{"formula": "3C-SiC", "case": "interstitial Fe diffusion, charge state +2", "xc": "RPA+ on r2SCAN's orbitals", "remark": "At the highest saddle the closed shell isn't the lowest electronic state; If the spin changes on the way, to 4 unpaired electrons, the barrier in r2SCAN could be as low as 2.76 eV; If the spin changes on the way, to 4 unpaired electrons, the barrier in HSE06 could be as low as 2.55 eV; If the spin changes on the way, to 2 unpaired electrons, the barrier in r2SCAN in the smaller cell could be as low as 2.86 eV; this method missed its lab check", "E_mig for diffusion in three dimensions [eV]": 3.28}
{"formula": "corundum Al2O3", "case": "vacancy-mediated F diffusion on the O sublattice, charge state +1", "xc": "RPA+ on r2SCAN's orbitals", "remark": "At the highest saddle the closed shell isn't the lowest electronic state; this method missed its lab check", "E_mig for diffusion in three dimensions [eV]": 4.82}